Task: estimate the DD-PBE0 on HSE06 geometries result for a nearest-neighbor Zn_Si–O_i pair in diamond cubic Si (Fd-3m, no. 227) (charge -1, spin 1/2, about Cs symmetry, nucleus: Si with 1 O at 1.63 Å, 2 Si at 2.32 Å and 1 Zn at 2.48 Å, with the most spin) (remark: the isotropic part lacks core polarization).
Answer: isotropic HFCC of ²⁹Si -219 MHz and anisotropic HF interaction constant b for ²⁹Si (defined by A∥ = a + 2b) -31.9 MHz